Simulation summary

We ran DFT-r2SCAN on the Mg-Ru-In-Ga compound Mg$_2$RuIn$_2$Ga (No. 12) (remark: doubtful: the cell and its end members may not have kept one structure) and found that its mixing energy relative to Mg$_2$RuGa$_3$ and Mg$_2$RuIn$_3$ in the R$\bar{3}$m structure is 21.35 meV/atom.